Calculated properties

Within DFT-LDA, a sheet of Sn2SSe2Te (space group Pm) (1 layer) is found to have a DOS within ~0.2 eV of EF of 0.154 states/eV per atom.
Within DFT (PBEsol), the (110) surface of W2Mo (space group #67) (3.8-Å-thick slab) is found to have a DOS within ~0.2 eV of EF of 1.022 states/eV per atom.
The (010) surface of In3AuSn (space group #8) (3.5-Å-thick slab) was studied in WC, where its DOS within ~0.2 eV of EF equals 0.696 states/eV per atom.
The (110) surface of CoRhAl2 (space group #123) (4.2-Å-thick slab) was studied in r2SCAN+rVV10, where its DOS within ~0.2 eV of EF equals 0.552 states/eV per atom, its spin polarization P close to the Fermi level equals -16.48 % and its max. atomic spin moment ms equals 1.549 μ_B.
Within DFT-LDA, the (010) surface of PdNiGeSi (space group #26) (11.8-Å-thick slab) is found to have a DOS within ~0.2 eV of EF of 0.419 states/eV per atom.
Within revPBE, the (010) surface of MoP2 (space group Cmc21) (16.7 Å film) is found to have a DOS within ~0.2 eV of EF of 0.235 states/eV per atom.
Within DFT-LDA, a (10-10) surface slab of CaGa2 (≈8 Å thick, Ga → Sn substitution at the outermost Ga sites) (remark: doubtful) is found to have a DOS within ~0.2 eV of EF of 0.510 states/eV per atom.
The (11-20) surface of TiTaC2 (space group R-3m) (7.7 Å film) was studied in DFT (PBEsol), where its DOS within ~0.2 eV of EF equals 0.345 states/eV per atom.
Within DFT (PBEsol), the (10-10) surface of Al2Cu (space group #164) (7.5-Å-thick slab) is found to have a DOS within ~0.2 eV of EF of 0.336 states/eV per atom.
The (100) surface of LiSc (space group #129) (4.8-Å-thick slab) was studied in r2SCAN meta-GGA, where its DOS within ~0.2 eV of EF equals 1.027 states/eV per atom.
PtAg3 (space group #221) was studied in DFT (PBEsol), where its DOS within ~0.2 eV of EF equals 0.296 states/eV per atom and its mean carrier speed at the Fermi energy equals 8.230 10⁵ m/s.
The (101) surface of CuAl2-type iron distannide (8.1-Å-thick slab) was studied in r2SCAN meta-GGA (remark: not the ground state), where its DOS within ~0.2 eV of EF equals 0.551 states/eV per atom, its spin polarization P close to the Fermi level equals -19.20 % and its max. atomic spin moment ms equals 2.666 μ_B.
Within revPBE, a (10-10) film of TiReSi (about 8 Å thick (on the ordered crystal's own axes)) is found to have a DOS within ~0.2 eV of EF of 0.779 states/eV per atom.
Within r2SCAN meta-GGA, the (001) surface of ZrTi4N5 (space group I4/m) (8.6 Å film) is found to have a DOS within ~0.2 eV of EF of 0.452 states/eV per atom.
Within MS2, the (110) surface of α-tantalum (9.3-Å-thick slab) is found to have a DOS within ~0.2 eV of EF of 1.270 states/eV per atom.
Within PW91, fcc nickel is found to have a DOS within ~0.2 eV of EF of 1.740 states/eV per atom, a mean carrier speed at the Fermi energy of 2.696 10⁵ m/s, a spin polarization P close to the Fermi level of -79.91 % and a max. atomic spin moment ms of 0.606 μ_B. Experiment gives it an ordered moment of 0.6 μB (fcc, for Ni, 0 K, neutron diffraction).
Within DFT (PBEsol), the (010) surface of CoNiSi2 (space group #26) (11.5-Å-thick slab) is found to have a DOS within ~0.2 eV of EF of 0.492 states/eV per atom.
The (111) surface of cobalt (space group #225) (12.0-Å-thick slab) was studied in DFT-LDA, where its DOS within ~0.2 eV of EF equals 1.026 states/eV per atom, its spin polarization P close to the Fermi level equals -64.68 % and its max. atomic spin moment ms equals 1.649 μ_B.
Within revPBE, the (11-20) surface of ordered Zr0.5Ti0.5Ge (space group #166) (3.8-Å-thick slab) is found to have a DOS within ~0.2 eV of EF of 0.898 states/eV per atom.
Within DFT (PBE), the (010) surface of TaMo4 (space group #69) (4.5-Å-thick slab) is found to have a DOS within ~0.2 eV of EF of 0.954 states/eV per atom.
The (010) surface of Sn5Sb (space group #8) (12.1-Å-thick slab) was studied in rev-vdW-DF2 (remark: doubtful), where its DOS within ~0.2 eV of EF equals 0.414 states/eV per atom.
The (10-10) surface of NiFe (space group #166) (5.0-Å-thick slab) was studied in DFT (PBEsol) (remark: doubtful), where its DOS within ~0.2 eV of EF equals 1.070 states/eV per atom.
Within DFT-LDA, the (010) surface of ZrTaN2 (space group C2/m) (6.1 Å film) is found to have a DOS within ~0.2 eV of EF of 0.514 states/eV per atom.
The (110) surface of L10 PtNi (space group P4/mmm) (3.8 Å film) was studied in DFT (PBE), where its DOS within ~0.2 eV of EF equals 2.374 states/eV per atom.
Within r2SCAN meta-GGA, the (110) surface of TiVGe2Si2 (space group #22) (4.1-Å-thick slab) is found to have a DOS within ~0.2 eV of EF of 0.463 states/eV per atom.
Within DFT (PBE), MoGeSi (space group #107) is found to have a DOS within ~0.2 eV of EF of 0.138 states/eV per atom.
ZrMoN2 (space group #187) was studied in DFT-LDA, where its DOS within ~0.2 eV of EF equals 0.265 states/eV per atom and its mean carrier speed at the Fermi energy equals 2.564 10⁵ m/s.
A 2D form of SnHgSeTe (space group #160) (2L) was studied in PBEsol+D3, where its DOS within ~0.2 eV of EF equals 0.162 states/eV per atom.
The (100) surface of Y2Ni2Ge (space group #71) (6.1-Å-thick slab) was studied in r2SCAN+rVV10, where its DOS within ~0.2 eV of EF equals 0.748 states/eV per atom.
Within optB88-vdW, the (100) surface of CoNiAl2 (space group #4) (13.7-Å-thick slab) is found to have a DOS within ~0.2 eV of EF of 0.639 states/eV per atom.
Within r2SCAN meta-GGA, the (11-20) surface of Zr2CN (space group #166) (9.8-Å-thick slab) is found to have a DOS within ~0.2 eV of EF of 0.394 states/eV per atom.
CuAl2-type Ta2Ni was studied in DFT (PBE), where its DOS within ~0.2 eV of EF equals 1.010 states/eV per atom.